DFT results

Within DFT-HSE06, goethite (iron oxyhydroxide) in No. 62 is found to have an electronic dielectric constant of 4.58, a refr. index of 2.14, a refractive index anisotropy (Δn) of 0.066, a R (below Eg) of 0.132 and an electronic polarisability of 4.53 Å³ per formula unit. When it is measured, the refractive index is 2.4 (goethite, at 589 nm) and the size of the birefringence is 0.14 (goethite, at 589 nm, gamma minus alpha). chalcopyrite SnBeAs2 was studied in DFT-r2SCAN, where its S11 + S12 at 0 K equals 8.08 1/TPa, its compliance coefficient S13 (0 K) equals -3.13 1/TPa and its compliance coefficient S33 (0 K) equals 11.4 1/TPa. Within DFT-r2SCAN, Cu2O3 in Ia-3 (remark: without LO-TO splitting) is found to have a highest optical phonon frequency at Γ of 625 cm-1. Pt2NiO6 in No. 162 (at 600 K) was studied in r2SCAN+U (remark: metallic, and in good metals electrons carry most of the heat; the lattice part leaves out scattering by electrons, so may be too high), where its κL along a equals 12 W/(m·K), its phonon thermal conductivity along b equals 12 W/(m·K) and its LTC along the c-axis equals 5.0 W/(m·K). Fe11Si5 in No. 221 was studied in DFT-r2SCAN, where its Fe–Si nearest-neighbor distance equals 2.37 Å and its Fe–Fe nearest-neighbor distance equals 2.41 Å. Within DFT-r2SCAN, La3CoGaS7 in P63 is found to have a single-axis rms displacement u_rms (La, 0 K) of 0.038 Å, a single-axis rms displacement u_rms (Co, 0 K) of 0.049 Å, a single-axis rms displacement u_rms (Ga, 0 K) of 0.043 Å and a single-axis rms displacement u_rms (S, 0 K) of 0.053 Å. Within DFT-r2SCAN, HfTi3N4 in Pm-3m is found to have an average linear coefficient of thermal expansion (CTE) at 1000 K of 10.2 ppm/°C and an average linear coefficient of thermal expansion (CTE) at 1300 K of 10.4 ppm/°C. Within r2SCAN + SOC, Cd2As3I in No. 15 (remark: The undoped crystal's own electrons and holes change the coefficient by 10 μV/K or more up to 10¹⁸ per cm³ at 900 K, and the second set's often at heavier doping and lower temperature too. Those values hang on the gap, and on giving electrons and holes the same relaxation time. r2SCAN usually makes a gap too narrow. HSE06 gives these bands a gap of 1.44 eV) is found to have a ratio of electrical conductivity to relaxation time at 600 K without doping of 0.00013 ×10¹⁸ per Ω m s and a ratio of electrical conductivity to relaxation time at 900 K without doping of 0.010 ×10¹⁸ per Ω m s. Within DFT-r2SCAN, CrCeS3 in No. 62 (at 600 K) is found to have a frequency at 50% cumulative lattice thermal conductivity for 100 nm grains of 76 cm-1 and a frequency at 90% cumulative lattice thermal conductivity for 100 nm grains of 189 cm-1. Within HSE06 + SOC, conduction-band electrons in hexagonal GaYO3 in No. 185 is found to have a Seebeck coefficient S at T = 900 K and doping concentration 1e+18 cm⁻³ of -519 uV/K, a Seebeck coefficient S at T = 900 K and doping concentration 1e+19 cm⁻³ of -323 uV/K and a Seebeck coefficient S at T = 900 K and doping concentration 1e+20 cm⁻³ of -147 uV/K. Bi2Se2S in R-3m (at 300 K) was studied in r2SCAN+rVV10, where its median group speed of heat-carrying modes in the direction of best heat conduction equals 1.3 km s⁻¹ and its median heat-carrier lifetime in the most thermally conductive direction equals 18 ps. Within r2SCAN+U, CoCu2O3 in No. 59 (at 600 K) is found to have a frequency at 50% cumulative lattice thermal conductivity for 100 nm grains of 103 cm-1 and a frequency at 90% cumulative lattice thermal conductivity for 100 nm grains of 276 cm-1. Within r2SCAN+rVV10, MnCa5Se6 in No. 12 (at 300 K) is found to have a κL along a of 4.5 W/(m·K), a phonon thermal conductivity along b of 4.2 W/(m·K) and a LTC along the c-axis of 4.6 W/(m·K). Within DFT-r2SCAN, lanthanum oxyorthosilicate in No. 14 is found to have an average on-site force constant of La of 195 N/m, an average on-site force constant of Si of 728 N/m and an average on-site force constant of O of 231 N/m. Mobile holes (h⁺) in Cu2GeO3 in No. 44 was studied in r2SCAN + SOC (remark: The undoped crystal's own electrons and holes change the coefficient by 10 μV/K or more up to 10²⁰ per cm³ at 300 K, up to 10²¹ at 600 K and up to 10²¹ at 900 K, and the second set's often at heavier doping and lower temperature too. Those values, of which some even have their sign reversed, hang on the gap, and on giving electrons and holes the same relaxation time. r2SCAN can close a real gap. HSE06 gives these bands a gap of 1.30 eV), where its Seebeck coefficient S at T = 300 K and doping concentration 1e+18 cm⁻³ equals -76 uV/K, its Seebeck coefficient S at T = 300 K and doping concentration 1e+19 cm⁻³ equals -63 uV/K, its Seebeck coefficient S at T = 300 K and doping concentration 1e+20 cm⁻³ equals 100 uV/K and its Seebeck coefficient S at T = 300 K and doping concentration 1e+21 cm⁻³ equals 104 uV/K. TbNiIn in P-62m was studied in DFT-r2SCAN, where its average on-site force constant of Tb equals 92 N/m, its average on-site force constant of Ni equals 67 N/m and its average on-site force constant of In equals 103 N/m.